Formula  Symmetry  System  Method  Theoretical bandgap [eV]
AlSiTe3  C2/m  ε_biax = +0.5% in the (001) plane  evGW@r²SCAN  1.97
Ba3B2Hf3O12  P-62m  -  TASK  5.75